Simulation summary

Mo(110) slab with a p(2×1) array of O adatoms in threefold-coordinated hollows (½ monolayer), surface Mo atom (bonded to O and 10 Mo, and to Cl of the adsorbate; 1.1 Å below the adsorbate-free surface's top heavy atom; one of 2 alike) beside reacted SiHCl3 (split into Cl2HSi (on O) and Cl (on Mo)), 0.89 nm⁻² coverage by r2SCAN ΔSCF on r2SCAN+rVV10 geometries (remark: its lab check passed, but had no case like this; other products may be lower) -> EB(Mo 3d5/2) (EF = 0, calibrated to one experimental line) 228.10 eV, Mo 3d5/2 BE shift from the substrate signal 0.21 eV, Mo 3d5/2 XPS shift due to initial-state effects, measured from the substrate's own peak 0.36 eV, final-state (screening) contribution to the Mo 3d5/2 binding energy shift from the substrate line -0.15 eV
gas-phase reaction Rh(MeCp)(chd) + NH3 → Rh(NH2)(chd) + MeCpH, chd: 1,3-cyclohexadiene by PBE0-D3(BJ) -> size of the imaginary frequency along the reaction coordinate at the transition state 944 1/cm, breaking N-H bond length in the transition state 1.451 angstrom, breaking Rh-C bond length in the transition state 3.077 angstrom, interatomic distance between carbon and hydrogen in the transition state, for the bond that forms 1.270 angstrom, interatomic distance between rhodium and nitrogen in the transition state, for the bond that forms 2.055 angstrom
amorphous ternary oxide containing indium and zinc in a mole ratio of 1 to 3, Zn atom (bonded to 4 O at 1.97 to 2.00 Å) (the higher in coupling of 2 such), pristine, quenched model 1 by r2SCAN meta-GGA (remark: such values missed their lab check; a learned potential made the glass) -> nuclear quadrupole coupling constant C_Q of ⁶⁷Zn 13.1 MHz, quadrupolar asymmetry 0.54
gaseous RuI2, name: ruthenium diiodide by PBE0-D3(BJ)//ωB97X-D3(BJ) (remark: not checked against measurements) -> vertical ionisation energy (VIE) 8.84 eV, adiabatic electron affinity 2.80 eV